Q: What does r2SCAN+U give for LiNiSbO4 (Pmc21)?
A: The net moment is 0.00 μB/atom.

Q: What does r2SCAN meta-GGA give for orthorhombic EuNiIn<sub>4</sub> (Cmcm, no. 63)?
A: The net moment is 0.00 μB/atom.

Task: estimate the r2SCAN+rVV10 result for rhombohedral Cs<sub>3</sub>Rb<sub>5</sub>(SeH)<sub>4</sub>I<sub>4</sub> (R3m, no. 160).
Answer: net moment 0.00 μB/atom

Task: estimate the r2SCAN meta-GGA result for trigonal SiB<sub>2</sub>O<sub>5</sub> (P3<sub>1</sub>21, no. 152).
Answer: net moment 0.00 μB/atom

Task: estimate the r2SCAN meta-GGA result for rhombohedral Sc<sub>3</sub>ON (R-3, no. 148) (remark: the magnetic order is undecided).
Answer: net moment 0.28 μB/atom

Task: estimate the HSEsol result for monoclinic Rh<sub>2</sub>SiAs<sub>2</sub>Te (P2<sub>1</sub>, no. 4).
Answer: net moment 0.00 μB/atom

Task: estimate the r2SCAN+U result for orthorhombic LaGdCuO<sub>4</sub> (Pbcm, no. 57).
Answer: net moment 0.00 μB/atom

Task: estimate the vdW-DF-cx result for trigonal Ca<sub>2</sub>LaN<sub>2</sub> (P-3m1, no. 164).
Answer: net moment 0.00 μB/atom

Task: estimate the r2SCAN meta-GGA result for tetragonal NiIr<sub>2</sub>Zn (I4/mmm, no. 139).
Answer: net moment 0.47 μB/atom

Q: What does HSE06 hybrid DFT give for monoclinic GeB<sub>2</sub>O<sub>5</sub> (P2<sub>1</sub>, no. 4)?
A: The net moment is 0.00 μB/atom.

Task: estimate the r2SCAN+rVV10 result for hexagonal LiBaSb (P6<sub>3</sub>/mmc, no. 194).
Answer: net moment 0.00 μB/atom

Task: estimate the r2SCAN+rVV10 result for orthorhombic BaAg<sub>2</sub>Te<sub>2</sub> (Pnma, no. 62).
Answer: net moment 0.00 μB/atom

Q: What does r2SCAN meta-GGA give for tetragonal Sc<sub>3</sub>GeB (P4/mbm, no. 127)?
A: The net moment is 0.00 μB/atom.

Q: What does r2SCAN meta-GGA give for hexagonal Ba<sub>3</sub>LaTi<sub>4</sub>O<sub>12</sub> (P6<sub>3</sub>/mmc, no. 194) (remark: the magnetic order is undecided)?
A: The net moment is 0.05 μB/atom.

Q: What does optB86b-vdW give for tetragonal LiBi<sub>2</sub> (I4/mmm, no. 139)?
A: The net moment is 0.00 μB/atom.

Task: estimate the r2SCAN+rVV10 result for rhombohedral Na<sub>3</sub>LiFeH<sub>6</sub> (R-3c, no. 167).
Answer: net moment 0.00 μB/atom

Task: estimate the r2SCAN meta-GGA result for SrFe2O4 (P21/c).
Answer: net moment 0.00 μB/atom

Q: What does r2SCAN meta-GGA give for monoclinic ZnGaGeN<sub>3</sub> (Cm, no. 8)?
A: The net moment is 0.00 μB/atom.

Q: What does r2SCAN+U give for monoclinic Al<sub>2</sub>V<sub>4</sub>O<sub>13</sub> (C2/m, no. 12)?
A: The net moment is 0.00 μB/atom.

Task: estimate the GGA-PBEsol result for tetragonal Lu<sub>2</sub>BC<sub>2</sub> (I4/mmm, no. 139).
Answer: net moment 0.00 μB/atom

Q: What does rev-vdW-DF2 give for tetragonal Nb<sub>2</sub>S (P4/mmm, no. 123)?
A: The net moment is 0.00 μB/atom.

Task: estimate the HSE06 hybrid DFT result for monoclinic BaCdTe<sub>2</sub> (C2/c, no. 15).
Answer: net moment 0.00 μB/atom

Q: What does r2SCAN meta-GGA give for rhombohedral Sr<sub>4</sub>BeAl<sub>7</sub>O<sub>3</sub>(BO<sub>3</sub>)<sub>8</sub>F (R3, no. 146)?
A: The net moment is 0.00 μB/atom.

Q: What does r2SCAN meta-GGA give for rhombohedral ScZrB<sub>2</sub>N (R3m, no. 160)?
A: The net moment is 0.00 μB/atom.